Computed values

Compound, Space group, Method, Remark, Result, measured
RhAgCs2Cl6, P4/mmm, r2SCAN+rVV10, the magnetic order is undecided, largest atom-resolved magnetic moment 0.19 Bohr magnetons; μ_0M_s 0.01 T; abs((N_↑ − N_↓)/(N_↑ + N_↓)) at E_F 25 %; energy of the lowest non-ferromagnetic order relative to the ferromagnetic state 4 meV per magnetic atom, -
MnF3, I41/a, r2SCAN+U, -, largest atom-resolved magnetic moment 3.30 Bohr magnetons; μ_0M_s 0.66 T; energy of the lowest non-ferromagnetic order relative to the ferromagnetic state 14 meV per magnetic atom, "MnF3 (monoclinic, C2/c): ordered moment = 4 μB (for Mn, 4.2 K)"
U3P2S4, Pmmn, DFT-r2SCAN, the magnetic order is undecided, largest atom-resolved magnetic moment 2.32 Bohr magnetons; μ_0M_s 0.49 T; abs((N_↑ − N_↓)/(N_↑ + N_↓)) at E_F 85 %; energy of the lowest non-ferromagnetic order relative to the ferromagnetic state 2 meV per magnetic atom, -
Ga2Co2Sr, I4/mmm, DFT-r2SCAN, -, largest atom-resolved magnetic moment 1.32 Bohr magnetons; μ_0M_s 0.00 T; abs((N_↑ − N_↓)/(N_↑ + N_↓)) at E_F 0.0 %; energy of the lowest non-ferromagnetic order relative to the ferromagnetic state -69 meV per magnetic atom, -
MnNa3F6, P21/c, r2SCAN+U, the magnetic order is undecided, largest atom-resolved magnetic moment 3.29 Bohr magnetons; μ_0M_s 0.38 T; energy of the lowest non-ferromagnetic order relative to the ferromagnetic state 0.0 meV per magnetic atom, -
MnZn3Te4, P-43m, r2SCAN+rVV10, -, largest atom-resolved magnetic moment 4.34 Bohr magnetons; μ_0M_s 0.00 T; energy of the lowest non-ferromagnetic order relative to the ferromagnetic state -13 meV per magnetic atom, -
MnTiSi, P-62m, DFT-r2SCAN, -, largest atom-resolved magnetic moment 3.07 Bohr magnetons; μ_0M_s 0.67 T; abs((N_↑ − N_↓)/(N_↑ + N_↓)) at E_F 29 %, -
SnVF6, R-3, r2SCAN+U, the magnetic order is undecided, largest atom-resolved magnetic moment 2.29 Bohr magnetons; μ_0M_s 0.32 T; energy of the lowest non-ferromagnetic order relative to the ferromagnetic state -0.2 meV per magnetic atom, -
CuNaF3, Pnma, DFT-r2SCAN, -, largest atom-resolved magnetic moment 0.75 Bohr magnetons; μ_0M_s 0.00 T; energy of the lowest non-ferromagnetic order relative to the ferromagnetic state -25 meV per magnetic atom, -
NpHgO4, Cmmm, DFT-r2SCAN, -, largest atom-resolved magnetic moment 0.84 Bohr magnetons; μ_0M_s 0.00 T; energy of the lowest non-ferromagnetic order relative to the ferromagnetic state -3 meV per magnetic atom, -
NiCsO2, Cmce, DFT-r2SCAN, -, largest atom-resolved magnetic moment 1.68 Bohr magnetons; μ_0M_s 0.00 T; energy of the lowest non-ferromagnetic order relative to the ferromagnetic state -141.8 meV per magnetic atom, -
Pd2Gd2O5, P42/m, DFT-r2SCAN, -, largest atom-resolved magnetic moment 6.85 Bohr magnetons; μ_0M_s 0.00 T; energy of the lowest non-ferromagnetic order relative to the ferromagnetic state -2 meV per magnetic atom, -